DFT results

Formula & Symmetry & Case & Functional & Remark & e²qQ/h for ¹¹B [MHz] & N↑ − N↓ in the atom's Voronoi cell [electrons] \\
\hline
h-BN & P63/mmc & O on N's site next to Si on B's site, at the measured lattice, charge -1, spin 1/2, about C1 symmetry, nucleus: B with 3 N at 1.43 to 1.46 Å, 2.98 Å from the atom with the most spin & r²SCAN on HSE06 geometries & this charge is never the stable one & 3.64 & 0.048 \\